Computed values

[DFT-LDA] ordered Ba0.375Sr0.625S (Amm2): directional harmonic mean hole mass ⟨1/mh*⟩⁻¹ = 0.434 m0